magnesium- and titanium-codoped wurtzite Al0.67Sc0.33N, with 4.17% and 4.17% of cation sites occupied, respectively, cell relaxed to zero stress, single Al28Sc16Ti2Mg2N48 SQS, lowest-energy polarization inversion path found with no imposed uniformity, 48 f.u. by LDA (remark: not checked against measurements) => activation barrier for ferroelectric switching 15.4 meV per formula unit
polar o-HfO2 co-doped on the cation sublattice with La (3.12%) and P (3.12%), cell relaxed to zero stress, single Hf30LaPO64 SQS, lowest-energy polarization inversion path found with no imposed uniformity, 32 f.u. by HSE06 on r2SCAN+rVV10 geometries (remark: not checked against measurements) => activation barrier for ferroelectric switching 30.4 meV per formula unit
polar o-ZrO2 co-doped on the cation sublattice with Ca (6.25%) and Ta (12.5%), zero stress, single Zr26Ta4Ca2O64 SQS cell, homogeneous polarization switching with polar and spacer layers interchanged by r2SCAN (remark: not checked against measurements; the saddle didn't fully converge; another path to the same state is lower) => activation barrier for ferroelectric switching 50.0 meV per formula unit
strontium- and zirconium-codoped wurtzite AlN, with 8.33% and 8.33% of cation sites occupied, respectively, stress-free, single Al40Sr4Zr4N48 special quasirandom structure, collective polarization reversal through the hexagonal-BN-like intermediate by HSE06 on r2SCAN+rVV10 geometries (remark: not checked against measurements) => activation barrier for ferroelectric switching 256.0 meV per formula unit
magnesium- and titanium-codoped wurtzite AlN, with 16.7% and 16.7% of cation sites occupied, respectively, (0001) thin film, in-plane biaxial strain -1%, one Al32Mg8Ti8N48 quasirandom supercell, homogeneous ferroelectric switching along the path through the planar h-BN-like configuration by LDA (remark: not checked against measurements) => activation barrier for ferroelectric switching 289.2 meV per formula unit, relative energy of the reversed state (initial state = 0, dopants not redistributed) -1.5 meV per formula unit, Ps = ΔP/2 along the c axis 130.6 μC/cm²
wurtzite ZnO with 41.7% Ca on the cation sublattice, stress-free, single Zn28Ca20O48 special quasirandom structure, collective polarization reversal through the hexagonal-BN-like intermediate by r2SCAN+rVV10 (remark: not checked against measurements) => activation barrier for ferroelectric switching 26.8 meV per formula unit, relative energy of the reversed state (initial state = 0, dopants not redistributed) -7.0 meV per formula unit, Ps = ΔP/2 along the c axis 53.1 μC/cm²
polar orthorhombic (Pca21) ZrO2 with La on 6.25% of the cation sites and H on 3.12% of the anion sites, fully relaxed, one Zr30La2O62H2 SQS, uniform shift-across (SA) switching path through Pbcm, O passing through the cation planes by r2SCAN (remark: not checked against measurements) => activation barrier for ferroelectric switching 136.1 meV per formula unit, relative energy of the reversed state (initial state = 0, dopants not redistributed) 0.0 meV per formula unit, Ps = ΔP/2 along the c axis 66.7 μC/cm²
wurtzite AlN with Ca on 8.33% of the cation sites and Zr on 8.33% of the cation sites, (0001) film at +1% biaxial strain, one quasi-random Al40Ca4Zr4N48 cell, uniform polarization reversal through the layered hexagonal structure by HSE06 on r2SCAN+rVV10 geometries (remark: not checked against measurements) => activation barrier for ferroelectric switching 293.6 meV per formula unit
polar orthorhombic (Pca21) ZrO2, (011) film at +3% biaxial strain, uniform polarization reversal through the tetragonal structure by r2SCAN (remark: not checked against measurements; the tetragonal structure is distorted) => activation barrier for ferroelectric switching 32.6 meV per formula unit, Ps = ΔP/2 along the c axis 40.0 μC/cm²
wurtzite Al0.75Sc0.25N doped with Zr (6.25% of cation sites), charge-compensated by cation vacancies (2.08% of cation sites), (0001) thin film, -1% epitaxial strain, one Al32Sc12Zr3N48 SQS supercell, lowest unconstrained path found for ferroelectric switching of 48 f.u. by PBEsol (remark: not checked against measurements) => activation barrier for ferroelectric switching 60.5 meV per formula unit
Ti,C-codoped wurtzite Al0.67Sc0.33N with 8.33% of the cation sites occupied by Ti and 8.33% of the anion sites by C, cell relaxed to zero stress, single Al28Sc16Ti4C4N44 SQS, lowest-energy polarization inversion path found with no imposed uniformity, 48 f.u. by r2SCAN+rVV10 (remark: not checked against measurements) => activation barrier for ferroelectric switching 57.6 meV per formula unit
polar o-HfO2 co-doped on the cation sublattice with La (6.25%) and Nb (6.25%), (001) layer under equibiaxial strain of 0%, one Hf28La2Nb2O64 special quasi-random cell, domain-wall-free switching through Pbcm with oxygen displaced across the cation layers by HSE06 on r2SCAN+rVV10 geometries (remark: not checked against measurements) => activation barrier for ferroelectric switching 178.4 meV per formula unit
Tm-substituted polar orthorhombic HfO2 with Tm on 12.5% of cation sites and 3.12% of the O sites vacant to compensate it, zero stress, single Hf28Tm4O62 SQS cell, homogeneous polarization switching with polar and spacer layers interchanged by PBEsol (remark: not checked against measurements) => activation barrier for ferroelectric switching 47.3 meV per formula unit, relative energy of the reversed state (initial state = 0, dopants not redistributed) 38.8 meV per formula unit, Ps = ΔP/2 along the c axis 43.1 μC/cm²
Sc-substituted polar orthorhombic Hf0.5Zr0.5O2 with Sc on 12.5% of cation sites and 3.12% of the O sites vacant to compensate it, (111) layer under equibiaxial strain of +2%, one Hf14Zr14Sc4O62 special quasi-random cell, domain-wall-free switching through Pbcm with oxygen displaced across the cation layers by HSE06 on r2SCAN+rVV10 geometries (remark: not checked against measurements; the polar phase is strongly distorted) => activation barrier for ferroelectric switching 162.1 meV per formula unit
Ba-substituted polar orthorhombic Hf0.5Zr0.5O2 with Ba on 3.12% of cation sites and 1.56% of the O sites vacant to compensate it, (001) layer under equibiaxial strain of 0%, one Zr16Hf15BaO63 special quasi-random cell, domain-wall-free switching with interchange of spacer and polar sublayers by LDA (remark: not checked against measurements) => activation barrier for ferroelectric switching 64.8 meV per formula unit, relative energy of the reversed state (initial state = 0, dopants not redistributed) 29.6 meV per formula unit, Ps = ΔP/2 along the c axis 51.8 μC/cm²
zinc- and zirconium-codoped wurtzite AlN, with 16.7% and 16.7% of cation sites occupied, respectively, (0001) thin film, -3% epitaxial strain, one Al32Zn8Zr8N48 SQS supercell, lowest unconstrained path found for ferroelectric switching of 48 f.u. by PBEsol (remark: not checked against measurements) => activation barrier for ferroelectric switching 62.2 meV per formula unit
polar orthorhombic (Pca21) Hf0.5Zr0.5O2 with Ta on 12.5% of the cation sites and N on 6.25% of the anion sites, cell relaxed to zero stress, single Hf14Zr14Ta4O60N4 SQS, lowest-energy polarization inversion path found with no imposed uniformity, 32 f.u. by r2SCAN+rVV10 (remark: not checked against measurements) => activation barrier for ferroelectric switching 55.1 meV per formula unit
polar o-Hf0.5Zr0.5O2 co-doped on the cation sublattice with Al (6.25%) and Ta (6.25%), ε = 0% (biaxial), (001) film, Hf14Zr14Al2Ta2O64 SQS supercell, uniform P reversal along the tetragonal-mediated path by HSE06 on r2SCAN+rVV10 geometries (remark: not checked against measurements; the tetragonal structure is distorted) => activation barrier for ferroelectric switching 34.4 meV per formula unit
polar orthorhombic (Pca21) HfO2 with La on 6.25% of the cation sites and compensating vacancies on 1.56% of the O sites, (001) film at +1% biaxial strain, one quasi-random Hf30La2O63 cell, uniform polarization reversal with oxygen crossing the cation planes, through Pbcm by r2SCAN (remark: not checked against measurements) => activation barrier for ferroelectric switching 172.1 meV per formula unit, relative energy of the reversed state (initial state = 0, dopants not redistributed) 6.9 meV per formula unit, Ps = ΔP/2 along the c axis 69.4 μC/cm²
polar orthorhombic (Pca21) ZrO2 with Ga on 6.25% of the cation sites and compensating vacancies on 1.56% of the O sites, (001) film at -3% biaxial strain, one quasi-random Zr30Ga2O63 cell, uniform polarization reversal with oxygen crossing the cation planes, through Pbcm by HSE06 on r2SCAN+rVV10 geometries (remark: not checked against measurements) => activation barrier for ferroelectric switching 114.6 meV per formula unit
polar orthorhombic (Pca21) ZrO2 with La on 6.25% of the cation sites and compensating vacancies on 1.56% of the O sites, (001) film at +2% biaxial strain, one quasi-random Zr30La2O63 cell, uniform polarization reversal with oxygen crossing the cation planes, through Pbcm by PBEsol (remark: not checked against measurements) => activation barrier for ferroelectric switching 135.9 meV per formula unit, relative energy of the reversed state (initial state = 0, dopants not redistributed) 5.6 meV per formula unit, Ps = ΔP/2 along the c axis 68.9 μC/cm²
calcium- and silicon-codoped wurtzite AlN, with 16.7% and 16.7% of cation sites occupied, respectively, (0001) thin film, in-plane biaxial strain +3%, one Al32Ca8Si8N48 quasirandom supercell, homogeneous ferroelectric switching along the path through the planar h-BN-like configuration by r2SCAN (remark: not checked against measurements) => activation barrier for ferroelectric switching 320.2 meV per formula unit, relative energy of the reversed state (initial state = 0, dopants not redistributed) -4.1 meV per formula unit, Ps = ΔP/2 along the c axis 114.6 μC/cm²
polar o-ZrO2 co-doped on the cation sublattice with Zn (3.12%) and W (3.12%), cell relaxed to zero stress, single Zr30ZnWO64 SQS, lowest-energy polarization inversion path found with no imposed uniformity, 32 f.u. by HSE06 on r2SCAN+rVV10 geometries (remark: not checked against measurements) => activation barrier for ferroelectric switching 14.3 meV per formula unit
zinc- and titanium-codoped wurtzite GaN, with 8.33% and 8.33% of cation sites occupied, respectively, (0001) thin film, 0% epitaxial strain, one Ga40Zn4Ti4N48 SQS supercell, lowest unconstrained path found for ferroelectric switching of 48 f.u. by r2SCAN+rVV10 (remark: not checked against measurements) => activation barrier for ferroelectric switching 105.8 meV per formula unit
polar o-ZrO2 co-doped on the cation sublattice with Si (3.12%) and Ce (3.12%), cell relaxed to zero stress, single Zr30SiCeO64 SQS, lowest-energy polarization inversion path found with no imposed uniformity, 32 f.u. by r2SCAN (remark: not checked against measurements; the path passes a structure below both polar states; its saddle is one of uniform reversal) => activation barrier for ferroelectric switching 1.3 meV per formula unit
lithium- and silicon-codoped wurtzite AlN, with 8.33% and 16.7% of cation sites occupied, respectively, stress-free, single Al36Si8Li4N48 special quasirandom structure, collective polarization reversal through the hexagonal-BN-like intermediate by LDA (remark: not checked against measurements) => activation barrier for ferroelectric switching 215.8 meV per formula unit, relative energy of the reversed state (initial state = 0, dopants not redistributed) -2.9 meV per formula unit, Ps = ΔP/2 along the c axis 140.7 μC/cm²
calcium- and tin-codoped wurtzite AlN, with 8.33% and 8.33% of cation sites occupied, respectively, cell relaxed to zero stress, single Al40Ca4Sn4N48 SQS, lowest-energy polarization inversion path found with no imposed uniformity, 48 f.u. by r2SCAN+rVV10 (remark: not checked against measurements) => activation barrier for ferroelectric switching 77.9 meV per formula unit
polar orthorhombic (Pca21) Hf0.5Zr0.5O2 with Sc on 12.5% of the cation sites and Mo on 6.25% of the cation sites, stress-free, one quasi-random Hf13Zr13Sc4Mo2O64 cell, uniform polarization reversal through the tetragonal structure by PBEsol (remark: not checked against measurements) => activation barrier for ferroelectric switching 35.7 meV per formula unit, relative energy of the reversed state (initial state = 0, dopants not redistributed) 3.6 meV per formula unit, Ps = ΔP/2 along the c axis 50.4 μC/cm²
gallium- and lutetium-codoped wurtzite AlN, with 4.17% and 4.17% of cation sites occupied, respectively, cell relaxed to zero stress, single Al44Ga2Lu2N48 SQS, lowest-energy polarization inversion path found with no imposed uniformity, 48 f.u. by PBEsol (remark: not checked against measurements) => activation barrier for ferroelectric switching 86.1 meV per formula unit
Gd-substituted polar orthorhombic HfO2 with Gd on 6.25% of cation sites and 1.56% of the O sites vacant to compensate it, (111) layer under equibiaxial strain of +1%, one Hf30Gd2O63 special quasi-random cell, domain-wall-free switching through Pbcm with oxygen displaced across the cation layers by r2SCAN+rVV10 (remark: not checked against measurements) => activation barrier for ferroelectric switching 165.6 meV per formula unit, relative energy of the reversed state (initial state = 0, dopants not redistributed) 1.1 meV per formula unit, Ps = ΔP/2 along the c axis 68.2 μC/cm², out-of-plane component of the spontaneous polarization (Ps) 39.2 μC/cm²
Ga-substituted polar orthorhombic Hf0.5Zr0.5O2 with Ga on 12.5% of cation sites and 3.12% of the O sites vacant to compensate it, (111) thin film, +2% epitaxial strain, one Hf14Zr14Ga4O62 SQS supercell, lowest unconstrained path found for ferroelectric switching of 32 f.u. by r2SCAN+rVV10 (remark: not checked against measurements; the polar phase is strongly distorted) => activation barrier for ferroelectric switching 58.7 meV per formula unit
magnesium- and molybdenum-codoped wurtzite GaN, with 6.25% and 2.08% of cation sites occupied, respectively, stress-free, single Ga44Mg3MoN48 special quasirandom structure, collective polarization reversal through the hexagonal-BN-like intermediate by r2SCAN (remark: not checked against measurements) => activation barrier for ferroelectric switching 418.8 meV per formula unit, relative energy of the reversed state (initial state = 0, dopants not redistributed) -3.2 meV per formula unit, Ps = ΔP/2 along the c axis 131.9 μC/cm²